Computed values

HfMoZrCN2 (space group Cmcm) (at 8 GPa) was studied in DFT-PBEsol, where its DOS within ~0.4 eV of EF equals 0.511 states/eV per atom.
hexagonal TiNb2AlC2 (space group P6_3/mmc) was studied in DFT (LDA), where its DOS within ~0.4 eV of EF equals 0.312 states/eV per atom.
tetragonal InGa2 (space group I4_1/amd) was studied in DFT-HSE06, where its DOS within ~0.4 eV of EF equals 0.393 states/eV per atom.
Within r²SCAN+SOC, orthorhombic NbW2Mo9 (space group Immm) (+1.5% biaxial strain in the (010) plane, other dimensions held) is found to have a DOS within ~0.4 eV of EF of 0.540 states/eV per atom, a strain energy per atom of 13.43 meV per atom and a mean biaxial stress (tension positive) of 8.672 GPa.
monoclinic Sr3Ca3CoCu2Al3 (space group Cm) was studied in DFT-r2SCAN, where its DOS within ~0.4 eV of EF equals 0.839 states/eV per atom, its highest zone-center phonon frequency of the computed cell equals 303.8 cm-1 and its alloy formation enthalpy from the R3m parent compounds SrCaCuAl and SrCaCoAl equals -0.353 meV per atom.
Within vdW-DF3-opt1, BaCa5Ga2O2 (space group I4/mmm) is found to have a DOS within ~0.4 eV of EF of 0.471 states/eV per atom.
monoclinic Ba4Zn3Bi3 (space group Cm) was studied in DFT-PBEsol, where its DOS within ~0.4 eV of EF equals 0.580 states/eV per atom, its Voigt–Reuss–Hill shear modulus equals 11.49 GPa, its E_VRH equals 30.57 GPa, its highest zone-center phonon frequency of the computed cell equals 195.9 cm-1, its Poisson's ratio (Voigt–Reuss–Hill average) equals 0.330 and its longitudinal acoustic velocity (polycrystalline average) equals 2.592 km/s.
ScTiZr6Cu4 (space group I4mm) was studied in AM05, where its DOS within ~0.4 eV of EF equals 0.770 states/eV per atom.
orthorhombic IrGaO4 (space group Cmmm) was studied in DFT-HSE06, where its DOS within ~0.4 eV of EF equals 0.313 states/eV per atom.
Within DFT-HSE06, monoclinic IrRhPt4Al4 (space group C2/m) is found to have a DOS within ~0.4 eV of EF of 0.187 states/eV per atom, a highest zone-center phonon frequency of the computed cell of 407.5 cm-1 and an alloy formation enthalpy from the P-3m1 parent compounds RhPt2Al2 and IrPt2Al2 of 0.253 meV per atom.
tetragonal MnIn2 (space group P4/mmm) was studied in DFT-HSE06, where its DOS within ~0.4 eV of EF equals 0.379 states/eV per atom, its DOS spin polarization near EF equals -14.14 %, its highest zone-center phonon frequency of the computed cell equals 207.6 cm-1 and its largest atomic spin magnetic moment equals 4.228 μB.
Within r²SCAN+SOC, monoclinic La3GeSeS (space group C2) is found to have a DOS within ~0.4 eV of EF of 0.349 states/eV per atom and an alloy formation enthalpy from the Immm parent compounds La3GeSe2 and La3GeS2 of 4.393 meV per atom.